DFT results

rev-vdW-DF2 predicts that the reaction Ni(dmap)2* → Ni(dmap)* + dmap* on Al/Ni-terminated NiAl(110) precovered with 4.9 C2H5 per nm² (1.64 nm² cell, dmap: 1-dimethylamino-2-propoxide) (remark: the layer rearranges into a higher form than its reference, and a lower one may exist; the saddle is mainly another motion than the bond's breaking; DFT didn't follow the whole path) has a Ni-O distance in the transition state (breaking bond) of 1.93 Å, a magnitude of the transition state's imaginary frequency (rigid slab) of 88 cm-1, a net Bader charge on the adsorbate in the transition state of -0.43 e and a zero-point correction to the forward barrier of -0.05 eV.

rev-vdW-DF2 gives the reaction Ni(dmap)2* → Ni(dmap)* + dmap* on Ni/Si-terminated NiSi(111) precovered with 5.2 Cl per nm² (1.54 nm² cell, dmap: 1-dimethylamino-2-propoxide) (remark: the layer rearranges into a higher form than its reference, and a lower one may exist; the search may have missed a lower arrangement of the layer; a lower path may have been missed) a Ni-O distance in the transition state (breaking bond) of 2.48 Å, a magnitude of the transition state's imaginary frequency (rigid slab) of 24 cm-1, a net Bader charge on the adsorbate in the transition state of -1.42 e and a zero-point correction to the forward barrier of -0.02 eV.